Computed values

formula  space group  system  functional  remark  result
tetragonal AuAlS₂  I-42d  -  PBE0  -  calculated smallest direct gap 2.314 eV
trigonal HfZrSnSe₆  P3m1  under an applied pressure of 1 GPa  optB88-vdW  -  density of states within about 0.2 eV of the Fermi level 0.404 states/eV per atom
orthorhombic CBr₄N₂S₃  Pna2₁  under an applied pressure of 1 GPa  rVV10  -  calculated band gap 1.15 eV
orthorhombic BaCa₃Se₄  Imma  -  GGA-PBEsol  -  energy relative to the P4/mmm order -4.194 meV/atom; hole mass (harmonic mean over directions) 0.412 m_e
orthorhombic HfZr₂GeO₈  Cmmm  -  DD-PBE0  -  calculated band gap 4.27 eV
HfCuIn  P-62m  +0.5% biaxial strain in the (0001) plane  r2SCAN meta-GGA  -  strain normal to the (0001) plane -0.561 %
tetragonal Cr₄IrCoSi₂  P-4m2  -  SevenNet-l3i5 (machine-learned potential)  without LO-TO splitting  highest zone-center phonon 354 cm⁻¹
monoclinic InCrO₂  C2/m  +1.5% equibiaxial strain in (010)  HSE06 hybrid DFT  -  largest spin moment on one atom 2.866 μB
trigonal ZrV₂SiC₄  P3m1  lattice fixed to that of ZrMo₂SiC₄  HSE06 hybrid DFT  -  calculated band gap 0.00 eV
orthorhombic URh₂Ge₂  Fmmm  -  GGA-PBEsol  -  density 11.63 g/cm³; mean distance to the nearest neighbour 2.559 Å; lattice constant a 5.719 Å; lattice constant b 5.726 Å; lattice constant c 10.28 Å; mean distance from the Ge site to its 5 nearest neighbours 2.434 Å
orthorhombic Zn₃SeTe₂  C222  (001)-plane biaxial strain: +1.5%, cell clamped out of plane  HSE06 hybrid DFT  -  electron effective mass 0.09 electron masses
tetragonal CsNa₂BiSe₄  I-42m  -  SCAN+rVV10  -  electron effective mass 0.67 electron masses
monoclinic Zr₃Pd₂Ni₂P₄  Pm  -  SCAN+rVV10  doubtful: it includes the strain energy of another functional's geometry  formation energy -1.10 eV per atom
orthorhombic InCrFBrCl  Pmm2  AFM, alternating (001) planes  GGA-PBEsol  -  magnetic moment 0.01 μB per atom
WPt4  I4/m  -  SevenNet-l3i5 (machine-learned potential)  -  bulk modulus 287 GPa
monoclinic Cs₂Fe₃ZrF₁₂  C2/m  -  PBE+U  -  magnetic moment 0.22 μB per atom
La4IrO7  C2/m  -3% uniaxial strain along [010]  BEEF-vdW  -  density of states within about 0.4 eV of the Fermi level 0.141 states/eV per atom
C3H12GaN  R3m  at 2 GPa  r²SCAN+D4  -  calculated band gap 5.93 eV
tetragonal MgY₃Sn₂  P4/mmm  lattice fixed to that of MgY₃Ga₂  r²SCAN+rVV10  -  calculated band gap 0.00 eV
tetragonal Ta₃Ni₄  I4/mmm  -1.6% equibiaxial strain in (110)  r2SCAN meta-GGA  -  volume 13.4 Å³ per atom
trigonal BaPb₂Te₃  P-3m1  -1% equibiaxial strain in (0001)  DFT-LDA  -  calculated smallest direct gap 1.204 eV
2H-NbS₂  -  -  r²SCAN+D3(BJ)  -  density of states within about 0.2 eV of the Fermi level 0.886 states/eV per atom
orthorhombic ScSF  Pmmn  -  HSE06+D3  -  density 2.821 g/cm³; mean distance to the nearest neighbour 2.216 Å; lattice constant a 3.462 Å; lattice constant b 5.068 Å; lattice constant c 6.442 Å; mean distance from the S site to its 4 nearest neighbours 2.569 Å
tetragonal BaPbHfNbO₆  I-4m2  -  r2SCAN meta-GGA  doubtful: the average over energy may be far from the value at the Fermi level itself, and can even change the other way  density of states within about 0.4 eV of the Fermi level 0.322 states/eV per atom